Simulation summary

## La₄Rh₂Ir (space group No. 43)
DFT (r2SCAN) results
calculated band gap in the presence of spin-orbit coupling: 0.00 eV

## Sr₃Au₂P₄ (space group No. 12)
hybrid DFT (HSE06) results
calculated band gap in the presence of spin-orbit coupling: 0.00 eV

## Ca₂GaSnN (space group No. 11)
DFT (r2SCAN) results
calculated band gap in the presence of spin-orbit coupling: 0.00 eV

## MoNi₂Pt₆ (space group No. 12)
DFT (r2SCAN) results
calculated band gap in the presence of spin-orbit coupling: 0.00 eV

## Ag₁₂Ga₆Sn (space group No. 148)
DFT (r2SCAN) results
calculated band gap in the presence of spin-orbit coupling: 0.00 eV

## ScHf₂TaC₄ (space group No. 10)
hybrid DFT (HSE06) results
calculated band gap in the presence of spin-orbit coupling: 0.00 eV

## Na4La3ScTe8 (space group R-3m)
r2SCAN+rVV10 results
calculated band gap in the presence of spin-orbit coupling: 1.24 eV

## Sc2Pd9Bi (space group P4/mmm)
DFT (r2SCAN) results
calculated band gap in the presence of spin-orbit coupling: 0.00 eV

## Ba₅In₃Ga₂Sn (space group No. 187)
DFT (r2SCAN) results
calculated band gap in the presence of spin-orbit coupling: 0.00 eV

## HfZr3Au2 (space group P4mm)
DFT (r2SCAN) results
calculated band gap in the presence of spin-orbit coupling: 0.00 eV

## TiNiPd₂Pt₂ (space group No. 26)
DFT (r2SCAN) results
calculated band gap in the presence of spin-orbit coupling: 0.00 eV

## Ba₂Pd₄BiSb₃ (space group No. 115)
hybrid DFT (HSE06) results
calculated band gap in the presence of spin-orbit coupling: 0.00 eV

## K₄Pu₃ZrS₈ (space group No. 166)
r2SCAN+rVV10 results
calculated band gap in the presence of spin-orbit coupling: 0.00 eV

## BiAlS₂ (space group No. 15)
hybrid DFT (HSE06) results
calculated band gap in the presence of spin-orbit coupling: 0.00 eV

## Cu2Sb (space group P4/nmm)
DFT (r2SCAN) results
calculated band gap in the presence of spin-orbit coupling: 0.00 eV
measured: band gap = 0 eV (a metal, no gap)

## KPt₃O₆ (space group No. 65)
DFT (r2SCAN) results
calculated band gap in the presence of spin-orbit coupling: 0.00 eV